Compound; System; Method; Remark; Electric quadrupole interaction constant C_Q(⁶⁷Zn) [MHz]; Asymmetry η_Q of the quadrupole coupling tensor
low-density a-InGaZnO4 (ρ = 5.53 g/cm³); Zn atom (bonded to 3 O at 1.87 to 2.04 Å), pristine structure from quench run 8; DFT-r2SCAN; "such values missed their lab check; a learned potential made the glass; the sign means little, as η is near 1"; 45.7; 0.92